DFT results

SnCu3Ag3Sb (space group #25), +2% (001) biaxial strain | PBEsol | lattice constant a: 4.548 Å | lattice constant b: 5.909 Å | lattice constant c: 4.944 Å | density: 9.433 g/cm³ | mean distance to the nearest neighbour: 2.764 Å | shortest distance from Ag to its first shell of neighbours: 2.766 Å
ZnCdC4N4S4 (space group #82), +1.2% strain applied along the [001] axis | PBE (remark: doubtful) | mean electron mass: 5.33 electron masses
GeSiO4 (space group #113), at the lattice parameters of SnSiO4 | mBJ | calculated band gap: 2.39 eV
WSSe (space group #156) | r2SCAN+rVV10 | density of states within about 0.2 eV of the Fermi level: 0.356 states/eV per atom | mean Fermi velocity: 3.975 10⁵ m/s
ScFeCl6, sheet, +1% biaxial strain in its plane | PW91 (remark: doubtful) | mean electron mass: 3.72 electron masses
Co2Ni3Si10 (space group R-3m), +0.8% biaxial strain in the (0001) plane | GFN1-xTB (tight binding) | energy relative to the unstrained cell: 1.018 meV/atom | mean in-plane stress, positive in tension: 1.366 GPa
BiCsSeTe (space group #25) | LDA | volume: 46.8 Å³ per atom
W2NbMo2C5 (space group #166), at a pressure of 10 GPa | PBEsol | lattice constant a: 3.053 Å | lattice constant c: 37.51 Å | density: 11.73 g/cm³ | mean distance to the nearest neighbour: 2.148 Å | mean distance from the Mo site to its 6 nearest neighbours: 2.160 Å